When an In atom (bonded to 5 O; 3.73 Å from the defect) at an O vacancy (charge +2; the missing O was bonded to 1 In, 1 Ga and 1 Zn; nearest metals Ga at 2.1 Å, In at 2.4 Å, Zn at 2.4 Å, Zn at 2.8 Å and In at 3.2 Å) in low-density a-InGaZnO4 (ρ = 5.24 g/cm³) is calculated with r²SCAN (remark: such values missed their lab check, which had only other elements; a learned potential made the glass; the sign means little, as η is near 1), the QCC C_Q for In-115 is 254 MHz and the η_Q is 1.